According to optB86b-vdW, intermetallic WIr5 (#65) has an electronic DOS in a window of about ±0.2 eV centered on the Fermi energy of 0.667 states/eV per atom.

At the vdW-DF3-opt2 level, intermetallic VIr3 (#59) shows an electronic DOS in a window of about ±0.2 eV centered on the Fermi energy of 0.600 states/eV per atom and an energy per atom referenced to the P63/mmc structure of 51.64 meV atom⁻¹.